At the r2SCAN meta-GGA level, ZrO2:Nd (Pca2₁, 6.25% cation-site substitution, 1.56% of O sites vacant for charge balance) (ε_biax = -2%, (111) film, one Zr30Nd2O63 SQS, monodomain, axes: 1 long, 3 along P (P = 0 in fluorite)) (remark: not checked against measurements) shows an elastic constant C11 of 365 GPa, an elastic constant C22 of 384 GPa, an elastic constant C33 of 385 GPa, an elastic constant C23 of 135 GPa, an elastic constant C13 of 125 GPa and an elastic constant C12 of 154 GPa.

At the DFT-LDA level, HfO2:Na (Pca2₁, 6.25% cation-site substitution, 4.69% of O sites vacant for charge balance) (zero stress, single Hf30Na2O61 SQS, single domain, axis 1 ∥ long axis, axis 3 ∥ P (fluorite reference)) (remark: not checked against measurements; the polar phase is strongly distorted) shows an elastic constant C11 of 269 GPa, an elastic constant C22 of 396 GPa, an elastic constant C33 of 397 GPa, an elastic constant C23 of 142 GPa, an elastic constant C13 of 95 GPa and an elastic constant C12 of 144 GPa.